- Ga vacancy with added 3 H near the interface of amorphous Al2O3 on β-Ga2O3(-201), 2.3 Å into the β-Ga2O3 from interface 1: r²SCAN (remark: one site in one model; shallow levels aren't counted) stable charge across the gap of β-Ga2O3 0.00 e